DFT results

| Crystal | Symmetry | Case | Method | Remark | Result |
|---|---|---|---|---|---|
| BaSrGa4O8 | P-31m | - | rMS-RPBEl | doubtful | hole mass (harmonic mean over directions) 3.251 m_e |
| AuCu3In2 | Amm2 | - | N12 | - | formation energy -0.05 eV/atom |
| tetragonal LuInOSe2 | P4/nmm | - | DFT (PBEsol) | - | lowest optical phonon at the zone centre (negative if imaginary) 23.13 cm⁻¹ |
| cubic Cr7Ge | Pm-3 | +1% biaxial strain in the (001) plane, other dimensions held | PET-OMat-S (machine-learned potential) | - | lowest optical phonon at the zone centre (negative if imaginary) 145.8 cm⁻¹ |